[HSE06-D3(BJ)//r²SCAN+rVV10 with a CCSD(T) cluster correction] α-cristobalite SiO2(101) with 4.9 single silanols per nm², reaction O-ZnCl* + H2O → O-Zn(OH)* + HCl (co-reactant's ligand exchange; following O-H* + ZnCl2 → O-ZnCl* + HCl; the grafted Zn is bonded to one O and one OH of the surface), 1.63 nm² cell (remark: not checked against measurements): reactant Ead (negative for exothermic adsorption) = -1.06 eV, ΔE from infinitely separated reactants to infinitely separated products = 0.88 eV, reaction energy from isolated reactants to adsorbed products (before desorption) = 0.50 eV, energy required to desorb the gaseous product = 0.38 eV